Simulation summary

Calculations on wurtzite BeTe with r2SCAN's harmonic phonons yield a fixed-lattice zero-point renormalisation (ZPR) of the bandgap using r2SCAN phonons of -90 meV and a band gap renormalization at 300 K (fixed lattice, r2SCAN phonons) of -146 meV.
Calculations on Ruddlesden-Popper Sr$_{2}$TiO$_{4}$ (I4/mmm, #139) with r2SCAN's harmonic phonons yield a fixed-lattice zero-point renormalisation (ZPR) of the bandgap using r2SCAN phonons of -437 meV and a band gap renormalization at 300 K (fixed lattice, r2SCAN phonons) of -451 meV.
Calculations on LiCuCdGeS$_{4}$ (I$\bar{4}$, #82) with r2SCAN's harmonic phonons yield a fixed-lattice zero-point renormalisation (ZPR) of the bandgap using r2SCAN phonons of -108 meV and a band gap renormalization at 300 K (fixed lattice, r2SCAN phonons) of -195 meV.
Calculations on Li$_{2}$CdSiSe$_{4}$ (P$\bar{4}$2$_{1}$m, #113) with r2SCAN's harmonic phonons yield a fixed-lattice zero-point renormalisation (ZPR) of the bandgap using r2SCAN phonons of -169 meV and a band gap renormalization at 300 K (fixed lattice, r2SCAN phonons) of -361 meV.